Simulation summary

Calculations on a Zn atom (bonded to 5 O at 1.94 to 2.28 Å) in amorphous In-Ga-Zn oxide (In:Ga:Zn = 4:1:1) (defect-free, quenched sample 1) with HSE06 on r2SCAN geometries (remark: such values missed their lab check; a learned potential made the glass) yield a ⁶⁷Zn quadrupole coupling constant (C_Q) of -33.9 MHz. Calculations on a Zn atom (bonded to 4 O; 2.49 Å from the defect) at an O vacancy holding one H (charge +1; as H on metal; the missing O was bonded to 1 In and 3 Zn; nearest metals Zn at 1.7 Å, In at 2.1 Å, Zn at 2.2 Å, Zn at 2.5 Å and Zn at 3.1 Å) in amorphous In-Zn-O with In:Zn = 1:3 with LAK on r2SCAN geometries (remark: such values missed their lab check; a learned potential made the glass; the sign means little, as η is near 1) yield a ⁶⁷Zn quadrupole coupling constant (C_Q) of 18.9 MHz. Calculations on a Zn atom (bonded to 4 O; 2.62 Å from the defect) at interstitial H (charge -1; as H on metal; nearest metals Ga at 1.6 Å, In at 2.5 Å, In at 2.5 Å, Zn at 2.6 Å and Ga at 2.6 Å) in amorphous InGaZnO4 of low density (5.53 g/cm³) with r2SCAN (remark: such values missed their lab check; a learned potential made the glass; usually not the lowest form at this charge) yield a ⁶⁷Zn quadrupole coupling constant (C_Q) of 36.4 MHz and an electric-field-gradient (EFG) asymmetry η of 0.13. With HSE06 on r2SCAN geometries, we obtain for a Zn atom (bonded to 4 O at 1.94 to 2.02 Å) (the higher in coupling of 2 such) in amorphous multicomponent oxide with In, Ga and Zn cations in a mole ratio of 1:1:2 (defect-free quenched configuration #1) (remark: such values missed their lab check; a learned potential made the glass) a ⁶⁷Zn quadrupole coupling constant (C_Q) of 22.5 MHz. With LAK on r2SCAN geometries, we obtain for a Zn atom (bonded to 4 O; 3.94 Å from the defect) at an O vacancy holding one H (charge +1; as H on metal; the missing O was bonded to 2 In, 1 Ga and 1 Zn; nearest metals Ga at 2.0 Å, In at 2.3 Å, In at 2.5 Å, Zn at 2.5 Å and In at 3.4 Å) in amorphous multicomponent oxide with In, Ga and Zn cations in a mole ratio of 5:1:3 (remark: such values missed their lab check; a learned potential made the glass) a ⁶⁷Zn quadrupole coupling constant (C_Q) of 23.6 MHz. Calculations on a Zn atom (bonded to 4 O at 1.96 to 2.02 Å) in amorphous Ga-Zn-O with Ga:Zn = 1:5 (defect-free quenched configuration #1) with r2SCAN (remark: such values missed their lab check; a learned potential made the glass) yield a ⁶⁷Zn quadrupole coupling constant (C_Q) of 16.6 MHz and an electric-field-gradient (EFG) asymmetry η of 0.55. Calculations on a Zn atom (bonded to 4 O; 3.02 Å from the defect) at an O vacancy holding two H (charge 0; as two H on metals; the missing O was bonded to 2 Ga and 1 Zn; nearest metals Ga at 1.8 Å, Zn at 2.0 Å, Zn at 2.5 Å, Zn at 2.6 Å and Zn at 3.5 Å) in amorphous Ga-Zn-O with Ga:Zn = 1:2 with LAK on r2SCAN geometries (remark: such values missed their lab check; a learned potential made the glass; includes a lasting rearrangement of the glass) yield a ⁶⁷Zn quadrupole coupling constant (C_Q) of 13.3 MHz. With LAK on r2SCAN geometries, we obtain for a Zn atom (bonded to 4 O; 2.58 Å from the defect) at interstitial H (charge -1; as a hydroxyl; nearest metals Zn at 2.6 Å, In at 2.6 Å, In at 2.7 Å, Ga at 3.0 Å and Ga at 3.1 Å) in amorphous multicomponent oxide with In, Ga and Zn cations in a mole ratio of 1:3:2 (remark: such values missed their lab check; a learned potential made the glass; metals trap two of the electrons, and in HSE06 such forms are almost never as stable as charge +1) a ⁶⁷Zn quadrupole coupling constant (C_Q) of -27.7 MHz. Calculations on a Zn atom (neighbours O at 1.87, 2.01, 2.03 and 2.12 Å; nearest metal Zn at 2.83 Å; 2.14 Å from the defect) at an O vacancy (charge +2; the missing O was bonded to 2 In and 1 Zn; nearest metals Zn at 2.1 Å, In at 2.4 Å, In at 2.4 Å, Zn at 3.0 Å and In at 3.3 Å) in amorphous multicomponent oxide with In, Ga and Zn cations in a mole ratio of 5:1:6 with HSE06 on r2SCAN geometries (remark: such values missed their lab check; a learned potential made the glass; includes a lasting rearrangement of the glass) yield a ⁶⁷Zn quadrupole coupling constant (C_Q) of 33.3 MHz and an electric-field-gradient (EFG) asymmetry η of 0.64.